Simulation summary

[DFT (r2SCAN)] C (space group Fd-3m), interstitial Na, in the lowest form on its migration path (remark: this method missed its lab check): isotropic elastic dipole in charge state +1 with the Fermi level at the VBM (positive for lattice expansion) = 39.7 eV
[DFT (PBEsol)] body-centered cubic tantalum, substitutional Ni (remark: this method missed its lab check): one third of the trace of the isotropic elastic dipole tensor, Tr(P)/3 (positive if the defect expands the lattice) = -8.9 eV
[DFT (r2SCAN)] silicon-I, substitutional Bi, lowest-energy configuration for each charge state: triply degenerate eigenvalue of the elastic dipole tensor (q = 0, > 0 for dilatation of the crystal) = 8.3 eV